Computed values

Calculations on VPtS₂Se₂ in C2/m, monoclinic with r²SCAN+rVV10 yield a magnetic moment per atom of 0.21 μB per atom. With r²SCAN, we obtain for MnCuF4 in Cmmm a magnetic moment per atom of 0.67 μB per atom. Calculations on Co2SSe in C222 (on the lattice of Fe2SSe) with GGA-PBE yield a magnetic moment per atom of 0.00 μB per atom. Calculations on Pb₂ZrRuO₆ in P4/mmm, tetragonal with GGA-PBE yield a magnetic moment per atom of 0.21 μB per atom. Calculations on Sr2ZnReO6 in Fm-3m with r²SCAN yield a magnetic moment per atom of 0.10 μB per atom. With BLYP, we obtain for VCuCl₂F in C2/m, monoclinic (under 6 GPa pressure) a magnetic moment per atom of 0.00 μB per atom. Calculations on an isolated sheet of Sn₂VSe₆ (+0.75% in-plane biaxial strain) with GGA-PBE yield a magnetic moment per atom of 0.10 μB per atom. Calculations on D022 VPd₃ (biaxial ε_∥ = +2.4%, (001) plane) with revPBE yield a magnetic moment per atom of 0.22 μB per atom.